Relaxed structures from a DFT study of a vacancy of Se in free-standing monolayer 1T-SnSe2

They can include metastable forms and reference structures, such as a clean host or a free molecule. Learned potentials proposed many of the starting structures, and made any amorphous part.

A slab (Se71Sn36, charge -1, net moment 1 μB), relaxed in HSE06:
107
Lattice="22.9362 0 0 -11.4681 19.8634 0 0 0 19" pbc="T T F"
Se 4.019 4.503 7.69
Se 18.927 4.508 7.679
Se -0.011 4.317 7.755
Se -1.936 7.708 7.8
Se 1.937 7.726 7.807
Se 1.994 1.058 7.899
Se 5.757 1.073 7.946
Se 17.18 1.062 7.945
Se 20.945 1.075 7.905
Se 7.691 4.422 7.899
Se 11.476 4.427 7.94
Se 15.219 4.422 7.895
Se 13.356 7.746 7.929
Se 5.787 7.761 7.868
Se 9.578 7.761 7.934
Se 17.151 7.778 7.865
Se -3.844 11.042 7.912
Se 0.015 11.033 7.89
Se 3.825 11.043 7.918
Se -1.91 14.332 7.945
Se 1.914 14.321 7.946
Se -0.008 17.645 7.949
Se 9.568 1.086 7.952
Se 13.368 1.096 7.953
Se 7.681 11.089 7.967
Se 11.459 11.097 7.998
Se 15.276 11.089 7.961
Se -5.741 14.341 7.98
Se 5.743 14.354 7.987
Se -7.669 17.634 8.03
Se -3.815 17.633 7.96
Se 3.834 17.634 7.963
Se 7.659 17.635 8.035
Se 9.586 14.417 8.077
Se 13.351 14.428 8.076
Se 11.474 17.867 8.297
Sn 2.164 3.356 9.056
Sn 20.763 3.363 9.053
Sn 0.002 6.58 9.3
Sn 5.81 3.289 9.44
Sn 17.122 3.292 9.437
Sn 3.861 6.643 9.362
Sn 19.075 6.646 9.355
Sn -1.906 9.914 9.434
Sn 1.911 9.914 9.437
Sn 9.576 3.312 9.509
Sn 13.359 3.311 9.507
Sn 7.669 6.635 9.461
Sn 11.469 6.636 9.503
Sn 15.268 6.634 9.456
Sn -5.744 9.946 9.478
Sn 5.747 9.945 9.485
Sn 9.566 9.957 9.531
Sn 13.373 9.956 9.528
Sn -3.821 13.234 9.511
Sn 0.002 13.226 9.494
Sn 3.826 13.236 9.516
Sn -1.908 16.54 9.515
Sn 1.91 16.54 9.516
Sn -3.806 19.848 9.511
Sn 0 19.85 9.515
Sn 3.807 19.849 9.512
Sn -7.646 13.261 9.565
Sn 7.65 13.263 9.569
Sn 11.47 13.28 9.627
Sn -5.73 16.554 9.56
Sn 5.733 16.557 9.565
Sn -7.655 19.85 9.553
Sn 7.656 19.853 9.558
Sn -9.554 16.601 9.707
Sn 9.558 16.603 9.71
Sn 0.004 0.154 10.003
Se -1.885 5.358 10.804
Se 1.889 5.379 10.81
Se 3.788 2.302 10.958
Se 19.166 2.302 10.958
Se 5.715 5.513 10.963
Se 17.226 5.528 10.961
Se 0.015 8.725 10.952
Se -3.806 8.758 10.99
Se 3.787 8.759 10.995
Se 15.318 8.813 11.05
Se -1.896 12.101 11.043
Se 1.901 12.087 11.043
Se 7.645 2.223 11.068
Se 11.479 2.204 11.083
Se 15.274 2.225 11.066
Se 9.554 5.543 11.057
Se 13.385 5.53 11.053
Se 7.646 8.812 11.055
Se 11.46 8.821 11.084
Se -5.704 12.096 11.082
Se 5.709 12.113 11.09
Se 9.545 12.122 11.138
Se 13.399 12.133 11.138
Se -3.79 15.427 11.092
Se -0.008 15.418 11.073
Se 3.811 15.428 11.097
Se -5.684 18.797 11.096
Se -1.897 18.752 11.079
Se 1.899 18.763 11.081
Se 5.685 18.79 11.098
Se -7.597 15.403 11.163
Se 7.589 15.409 11.166
Se 11.476 15.442 11.249
Se -9.313 18.693 11.318
Se 9.316 18.704 11.321
